First-principles data

ωB97M-V//ωB97X-D3(BJ) gives the Ir(PH₃)⁺ + CO + 2e⁻ channel in electron ionization of gas-phase Ir(CO)(PH₃) (remark: not checked against measurements) a minimum energy thermochemically required for the reaction at 0 K of 9.56 eV.